Relaxed structures from a DFT study of C on As's site at the Al core of the 90° Shockley partial in AlAs (F-43m)

They can include metastable forms and reference structures, such as a clean host or a free molecule. Learned potentials proposed many of the starting structures, and made any amorphous part.

The defect in the dipole's cell (Al288As287C, charge -1), relaxed in r2SCAN:
576
Lattice="19.6482 -19.728 0.0167 22.0094 19.728 -0.0284 0 0 16.0645" pbc="T T T"
Al 18.011 -12.733 0.009
As 17.978 -10.269 0.006
Al 20.302 -9.452 0.005
As 20.337 -6.988 0.005
As 27.229 -7.002 0.004
Al 22.656 -6.162 0.003
Al 29.538 -6.218 0.024
As 36.286 -3.795 -0.007
As 22.785 -3.696 0
As 29.606 -3.747 0.02
As 3.475 -0.423 0.049
Al 1.134 0.41 0.001
As 35.476 2.839 0.008
As 21.19 2.875 -0.006
Al 23.519 3.717 -0.007
Al 37.806 3.712 -0.016
Al 16.683 3.754 0
As 30.651 6.131 0.034
As 16.756 6.198 0.008
As 23.636 6.175 -0.002
Al 19.051 7.003 0.001
Al 25.966 6.999 0.004
Al 32.984 7.005 -0.005
As 12.155 9.416 -0.009
As 19.073 9.457 0.006
As 26.005 9.46 -0.001
Al 14.457 10.212 0.029
Al 21.374 10.289 -0.005
Al 28.331 10.301 0.008
As 21.336 12.749 -0.009
As 28.31 12.758 -0.019
Al 16.724 13.482 -0.002
Al 23.648 13.576 -0.018
Al 18.898 16.829 -0.024
Al 30.635 3.649 0.097
As 14.432 12.662 0.075
Al 31.924 -3.018 0.232
Al 13.965 0.612 0.256
As 32.48 -0.608 0.745
Al 11.645 0.601 1.367
As 34.784 -0.613 1.751
Al 12.19 -6.057 1.95
As 12.255 -3.577 1.858
As 28.849 -0.471 1.943
Al 24.362 0.43 1.934
As 10.965 2.93 1.924
As 16.983 -16.843 2.011
Al 19.301 -16.018 2.014
As 19.177 -13.559 2.015
As 26.068 -13.54 1.988
Al 14.48 -12.753 2.017
Al 21.492 -12.744 2.011
As 14.471 -10.273 2.009
As 21.452 -10.281 2.011
As 28.337 -10.282 1.998
Al 23.758 -9.452 2.014
Al 30.653 -9.53 2.011
Al 9.828 -9.382 2.029
Al 16.809 -9.443 2.014
As 30.644 -7.092 2.017
As 16.848 -6.973 2.016
As 23.786 -6.992 2.011
As 9.838 -6.895 2.015
Al 19.185 -6.159 2.013
Al 26.095 -6.186 2.008
As 5.05 -3.673 2.015
As 19.31 -3.694 2.011
As 26.191 -3.721 2.003
Al 35.159 -3.046 2.019
Al 21.653 -2.86 2.001
Al 28.499 -2.932 2.018
Al 7.376 -2.797 2.002
Al 14.689 -2.821 1.984
As 22.01 -0.409 1.985
Al 4.664 0.41 2.044
Al 17.537 0.404 2.033
Al 39.339 0.432 1.964
As 4.23 2.857 1.997
As 17.766 2.867 2.009
As 24.691 2.88 1.992
Al 34.199 3.602 2.017
Al 6.497 3.733 1.953
Al 20.065 3.704 2.009
Al 27.057 3.688 2.002
Al 13.231 3.788 1.972
As 34.145 6.1 1.996
As 13.296 6.227 2.006
As 20.179 6.165 2.01
As 27.141 6.156 2.008
Al 8.715 7.002 1.958
Al 15.603 6.984 2.015
Al 22.487 7.003 2.008
Al 29.486 6.975 2.048
As 15.615 9.431 2.033
As 22.525 9.465 2.007
As 29.516 9.457 2.018
Al 17.911 10.254 2.015
Al 24.844 10.296 2.005
As 17.875 12.71 2.016
As 24.82 12.758 1.997
Al 20.168 13.551 2
Al 27.147 13.593 1.993
As 20.064 16.011 1.982
Al 22.363 16.849 1.969
As 22.01 19.303 1.975
Al 32.936 -6.31 2.124
As 15.267 -0.426 2.066
As 7.041 -0.35 2.161
As 31.765 2.791 2.153
As 32.897 -3.87 2.267
Al 31.08 0.419 2.476
As 11.794 -0.396 3.676
Al 11.195 -2.768 3.929
As 38.13 -0.421 3.917
Al 27.697 0.42 3.899
Al 35.749 0.425 3.887
As 20.447 -16.857 4.022
Al 22.753 -16.033 4.026
As 15.678 -13.562 4.021
As 22.633 -13.574 4.021
Al 24.935 -12.757 4.015
Al 18.008 -12.738 4.021
As 10.988 -10.265 4.033
As 17.976 -10.275 4.02
As 24.887 -10.3 4.016
Al 20.301 -9.457 4.019
Al 27.189 -9.501 4.01
Al 13.315 -9.396 4.013
As 27.185 -7.058 4.016
As 20.337 -6.993 4.018
As 13.335 -6.91 3.992
Al 29.5 -6.342 4.024
Al 22.652 -6.162 4.016
Al 15.692 -6.121 4.027
Al 8.689 -6 4.031
As 29.492 -3.919 4.009
As 36.3 -3.769 4.048
As 15.794 -3.655 4.038
As 22.771 -3.7 4.012
As 8.709 -3.487 4.032
Al 3.821 -2.876 4.021
Al 18.173 -2.854 4.025
Al 25.092 -2.878 4.006
As 3.461 -0.425 4.013
As 25.395 -0.42 3.977
Al 1.142 0.416 3.995
Al 14.086 0.384 4.042
Al 20.909 0.421 4.03
As 28.211 2.844 4.033
As 14.32 2.859 3.967
As 21.206 2.875 4.014
As 35.453 2.869 4.008
As 7.563 3.001 3.996
Al 16.616 3.683 4.008
Al 23.533 3.713 4.005
Al 37.802 3.705 3.985
Al 9.862 3.775 3.953
As 16.721 6.144 4.021
As 9.857 6.224 3.962
As 23.649 6.177 4.011
Al 12.154 7.008 4.01
Al 19.023 6.971 4.016
Al 25.978 7.008 4.014
Al 32.99 6.976 4.018
As 12.151 9.449 4.018
As 19.057 9.43 4.019
As 26.025 9.478 4.011
Al 14.466 10.204 4.048
Al 21.359 10.272 4.015
Al 28.358 10.329 4.02
As 21.324 12.732 4.009
As 28.365 12.811 4.005
Al 16.728 13.499 4.033
Al 23.635 13.559 4.004
As 23.519 16.017 3.991
Al 18.904 16.852 3.984
As 18.57 -0.411 4.084
Al 30.621 3.637 4.15
As 30.647 6.118 4.081
As 14.452 12.643 4.091
Al 31.704 -3.043 4.269
Al 8.054 0.599 4.265
As 31.188 -0.622 4.803
Al 10.37 0.593 5.385
As 28.874 -0.617 5.78
As 34.811 -0.477 5.925
Al 39.319 0.42 5.938
As 10.975 2.931 5.94
As 16.964 -16.853 6.024
Al 19.29 -16.029 6.031
As 19.168 -13.568 6.032
As 26.066 -13.54 6.04
Al 21.485 -12.752 6.032
Al 14.514 -12.714 6.031
As 21.444 -10.289 6.029
As 28.339 -10.282 6.02
As 14.488 -10.247 6.021
Al 23.75 -9.463 6.02
Al 30.648 -9.51 6.045
Al 9.829 -9.386 6.044
Al 16.823 -9.435 6.029
As 16.861 -6.973 6.027
As 23.771 -7.005 6.024
As 9.838 -6.9 6.04
Al 19.195 -6.16 6.027
Al 26.081 -6.216 6.025
Al 12.187 -6.06 6.021
As 26.153 -3.761 6.022
As 5.026 -3.704 6.029
As 19.318 -3.7 6.032
As 12.243 -3.577 6.024
Al 28.463 -3.038 6.005
Al 21.659 -2.866 6.027
Al 35.134 -2.943 6.036
As 22.028 -0.418 6.032
Al 24.346 0.441 6.007
As 4.219 2.863 6.025
As 17.738 2.862 6.023
As 24.676 2.89 6.021
Al 6.496 3.732 6.038
Al 13.261 3.717 5.985
Al 20.052 3.692 6.018
Al 27.029 3.711 6.02
As 13.29 6.174 6.004
As 20.171 6.156 6.024
As 27.132 6.173 6.029
As 34.192 6.178 6.031
Al 8.717 6.996 5.983
Al 15.592 6.966 6.032
Al 22.483 6.992 6.019
As 22.521 9.453 6.021
As 29.511 9.472 6.037
Al 17.911 10.237 6.029
Al 24.84 10.282 6.02
As 17.884 12.69 6.029
As 24.809 12.742 6.012
Al 20.169 13.555 6.016
Al 27.135 13.571 6.016
As 20.062 16.02 6
Al 22.363 16.855 6.008
As 22.025 19.315 5.977
As 30.642 -7.067 6.054
Al 32.945 -6.301 6.111
Al 7.34 -2.815 6.077
Al 14.648 -2.797 6.068
As 6.765 -0.416 6.109
Al 4.493 0.399 6.067
Al 17.359 0.414 6.078
Al 34.276 3.712 6.053
Al 29.475 6.997 6.066
As 15.611 9.417 6.053
As 32.914 -3.858 6.196
As 14.975 -0.349 6.197
As 31.944 2.842 6.174
Al 32.597 0.462 6.487
As 10.235 -0.426 7.669
Al 27.938 0.426 7.917
Al 35.968 0.403 7.886
As 20.442 -16.861 8.042
As 15.681 -13.554 8.042
As 22.638 -13.574 8.041
Al 18.011 -12.733 8.043
Al 24.925 -12.706 8.029
As 17.978 -10.269 8.04
As 24.897 -10.253 8.031
Al 20.302 -9.452 8.039
Al 27.209 -9.46 8.026
Al 13.318 -9.415 8.035
As 20.337 -6.988 8.04
As 27.229 -7.002 8.034
As 13.357 -6.947 8.014
Al 22.655 -6.162 8.036
Al 15.701 -6.141 8.038
As 36.286 -3.796 8.024
As 22.785 -3.696 8.034
Al 18.171 -2.872 8.046
Al 25.109 -2.864 8.025
Al 10.832 -2.817 7.952
As 18.561 -0.43 8.035
As 25.555 -0.416 7.955
As 38.271 -0.433 7.973
Al 20.881 0.421 8.019
As 7.625 2.842 8.021
As 35.476 2.839 8.041
As 21.189 2.874 8.031
As 28.243 2.867 8.006
As 14.391 3.003 8.022
Al 9.874 3.745 7.959
Al 16.674 3.748 8.035
Al 23.518 3.717 8.028
Al 37.806 3.712 8.018
As 9.852 6.196 7.985
As 16.752 6.193 8.041
As 23.635 6.175 8.033
Al 12.157 6.97 8.013
Al 19.047 7 8.035
Al 25.965 6.998 8.038
Al 32.984 7.005 8.044
As 12.154 9.415 8.023
As 19.071 9.454 8.04
As 26.004 9.459 8.034
Al 21.372 10.287 8.03
Al 28.331 10.3 8.046
As 21.334 12.748 8.025
As 28.309 12.758 8.035
Al 16.724 13.481 8.03
Al 23.647 13.574 8.025
As 23.562 16.034 8.02
Al 18.897 16.829 8.009
Al 22.749 -16.041 8.053
As 10.975 -10.23 8.074
Al 29.538 -6.218 8.055
Al 8.628 -6.104 8.067
As 8.515 -3.659 8.137
As 15.8 -3.685 8.058
As 29.605 -3.748 8.05
Al 3.89 -2.869 8.08
As 3.471 -0.425 8.118
Al 1.13 0.409 8.053
Al 7.945 0.351 8.101
Al 30.636 3.648 8.133
As 30.651 6.131 8.074
Al 14.456 10.211 8.062
As 14.432 12.661 8.107
Al 31.924 -3.018 8.262
Al 13.942 0.604 8.304
As 32.479 -0.608 8.776
Al 11.616 0.568 9.434
As 34.783 -0.614 9.782
As 16.983 -16.843 10.045
As 19.178 -13.56 10.047
As 26.066 -13.527 10.02
Al 21.493 -12.744 10.047
As 14.473 -10.272 10.047
As 21.453 -10.282 10.044
As 28.338 -10.28 10.03
Al 23.759 -9.452 10.043
Al 30.653 -9.528 10.042
Al 16.81 -9.444 10.049
As 30.644 -7.091 10.048
As 23.788 -6.992 10.042
Al 19.185 -6.161 10.049
Al 26.097 -6.187 10.04
Al 12.158 -6.045 9.98
As 26.194 -3.722 10.034
As 12.139 -3.572 9.972
Al 35.157 -3.047 10.05
Al 21.656 -2.861 10.038
Al 28.501 -2.932 10.049
As 28.85 -0.471 9.975
As 22.014 -0.409 10.022
Al 24.365 0.432 9.969
Al 39.333 0.432 10
As 4.244 2.835 10.034
As 10.959 2.916 9.961
As 17.755 2.861 10.043
As 24.693 2.882 10.025
Al 20.057 3.701 10.043
Al 27.059 3.693 10.036
Al 6.493 3.751 9.991
Al 13.222 3.78 10.011
As 34.147 6.097 10.036
As 13.292 6.221 10.04
As 20.177 6.162 10.043
As 27.144 6.163 10.042
Al 8.716 7.004 9.991
Al 15.599 6.979 10.049
Al 22.486 7.004 10.042
As 22.528 9.466 10.04
Al 17.908 10.25 10.048
Al 24.848 10.303 10.042
As 17.872 12.706 10.048
As 24.824 12.764 10.033
Al 20.164 13.548 10.034
As 20.053 16.008 10.018
Al 22.349 16.845 10.016
As 22 19.3 10.017
Al 19.302 -16.018 10.05
Al 14.48 -12.751 10.052
Al 9.813 -9.327 10.092
As 16.848 -6.976 10.055
As 9.803 -6.828 10.115
As 5.147 -3.651 10.093
As 19.315 -3.697 10.055
Al 14.604 -2.823 10.054
As 15.233 -0.437 10.114
Al 4.71 0.377 10.108
Al 17.51 0.398 10.073
Al 34.2 3.6 10.053
Al 29.488 6.987 10.084
As 15.613 9.427 10.065
As 29.517 9.472 10.056
Al 27.149 13.62 10.056
Al 32.936 -6.309 10.156
As 31.765 2.79 10.187
As 32.895 -3.87 10.298
As 7.095 -0.426 10.259
Al 7.595 -2.914 10.424
Al 31.081 0.419 10.509
As 11.689 -0.53 11.704
As 38.123 -0.422 11.95
Al 27.7 0.422 11.931
Al 35.745 0.423 11.92
Al 24.931 -12.749 12.047
As 24.886 -10.294 12.048
Al 27.189 -9.5 12.042
Al 13.312 -9.382 12.046
As 27.186 -7.056 12.048
As 13.32 -6.901 12.024
Al 22.655 -6.164 12.048
As 29.493 -3.919 12.041
As 22.78 -3.702 12.043
Al 10.69 -2.921 11.971
Al 25.098 -2.878 12.038
As 3.458 -0.448 12.044
As 25.399 -0.42 12.009
Al 1.147 0.416 12.027
As 14.296 2.822 11.998
As 21.206 2.877 12.045
As 35.454 2.866 12.04
As 7.564 3.037 12.031
Al 16.593 3.663 12.039
Al 23.535 3.72 12.037
Al 37.801 3.704 12.018
Al 9.868 3.78 11.987
As 9.86 6.23 11.995
As 23.657 6.186 12.043
Al 12.156 7.013 12.041
Al 19.016 6.964 12.048
Al 25.987 7.03 12.046
As 26.049 9.506 12.043
Al 21.356 10.268 12.047
As 21.32 12.728 12.041
As 28.427 12.886 12.036
Al 23.63 13.558 12.036
As 23.52 16.014 12.023
Al 18.894 16.851 12.017
As 20.455 -16.857 12.054
Al 22.766 -16.045 12.058
As 15.68 -13.563 12.054
As 22.636 -13.582 12.053
Al 18.01 -12.739 12.054
As 10.986 -10.251 12.066
As 17.98 -10.277 12.052
Al 20.303 -9.458 12.051
As 20.341 -6.996 12.05
Al 29.501 -6.342 12.057
Al 15.676 -6.123 12.059
Al 8.681 -5.595 12.059
As 36.292 -3.771 12.08
As 15.772 -3.657 12.07
C 8.671 -3.541 12.054
Al 3.838 -2.906 12.054
Al 18.156 -2.854 12.057
As 18.561 -0.412 12.115
Al 13.983 0.33 12.068
Al 20.904 0.422 12.061
As 28.213 2.846 12.065
As 16.713 6.13 12.053
As 30.648 6.123 12.113
Al 32.988 6.987 12.05
As 19.054 9.424 12.051
As 12.151 9.452 12.05
Al 14.466 10.205 12.08
Al 28.383 10.394 12.051
As 14.451 12.644 12.123
Al 16.726 13.498 12.065
Al 30.622 3.641 12.182
Al 31.704 -3.043 12.302
Al 8.051 0.647 12.313
As 31.189 -0.622 12.835
Al 10.374 0.607 13.408
Al 7.575 -2.94 13.702
As 28.875 -0.617 13.812
As 14.489 -10.245 14.049
Al 9.813 -9.328 14.046
As 9.8 -6.829 14.002
As 5.13 -3.685 14.013
As 12.137 -3.568 13.978
Al 28.465 -3.038 14.038
As 34.81 -0.478 13.959
Al 24.348 0.443 14.036
Al 39.315 0.421 13.967
As 10.986 2.939 13.973
Al 13.268 3.723 14.012
Al 20.048 3.691 14.047
Al 27.03 3.717 14.05
As 13.293 6.178 14.034
Al 8.717 7.001 14.014
Al 22.483 6.993 14.049
Al 24.844 10.289 14.048
As 24.814 12.747 14.041
Al 20.167 13.554 14.047
Al 27.138 13.595 14.017
As 20.054 16.019 14.029
Al 22.352 16.853 14.027
As 22.018 19.313 14.001
As 16.964 -16.852 14.055
Al 19.291 -16.029 14.06
As 19.169 -13.568 14.064
As 26.063 -13.524 14.073
Al 21.487 -12.753 14.061
Al 14.515 -12.713 14.061
As 21.445 -10.29 14.061
As 28.339 -10.278 14.052
Al 23.751 -9.462 14.055
Al 30.648 -9.507 14.077
Al 16.824 -9.436 14.059
As 30.643 -7.065 14.086
As 16.861 -6.975 14.052
As 23.773 -7.006 14.058
Al 32.945 -6.301 14.143
Al 19.195 -6.161 14.056
Al 26.082 -6.216 14.058
Al 12.154 -6.042 14.053
As 26.155 -3.762 14.055
As 19.325 -3.702 14.051
Al 21.663 -2.866 14.053
Al 35.132 -2.944 14.07
Al 14.569 -2.8 14.063
As 6.807 -0.524 14.081
As 22.031 -0.418 14.059
Al 4.548 0.365 14.066
Al 17.339 0.41 14.1
As 4.234 2.84 14.052
As 17.732 2.858 14.051
As 24.678 2.892 14.051
Al 34.276 3.71 14.083
Al 6.49 3.753 14.066
As 20.171 6.155 14.054
As 27.135 6.18 14.059
As 34.195 6.175 14.055
Al 15.593 6.968 14.062
Al 29.476 7.01 14.093
As 15.612 9.418 14.085
As 22.525 9.455 14.051
As 29.512 9.488 14.062
Al 17.911 10.237 14.06
As 17.882 12.69 14.061
As 32.913 -3.858 14.23
As 14.946 -0.357 14.211
As 31.945 2.842 14.205
Al 32.597 0.461 14.52
As 10.242 -0.412 15.71
Al 27.937 0.427 15.948
Al 35.968 0.403 15.919
As 13.356 -6.946 16.031
As 8.516 -3.657 15.981
As 15.804 -3.684 16.033
Al 3.896 -2.867 16.027
Al 10.836 -2.807 15.954
As 25.555 -0.415 15.986
As 38.271 -0.433 16.005
Al 20.882 0.422 16.043
As 7.625 2.842 16.03
As 28.242 2.867 16.036
As 14.402 3.012 16.049
Al 9.875 3.748 15.983
As 9.851 6.198 16.016
Al 12.158 6.972 16.044
As 23.566 16.036 16.024
As 20.442 -16.86 16.07
Al 22.749 -16.042 16.067
As 15.681 -13.554 16.073
As 22.638 -13.574 16.069
Al 24.925 -12.705 16.067
As 24.897 -10.252 16.067
As 10.975 -10.229 16.064
Al 27.209 -9.46 16.06
Al 13.318 -9.413 16.059
Al 8.63 -6.102 16.057
Al 15.701 -6.141 16.059
Al 18.174 -2.871 16.054
Al 25.109 -2.864 16.057
As 18.562 -0.428 16.051
Al 7.936 0.35 16.057
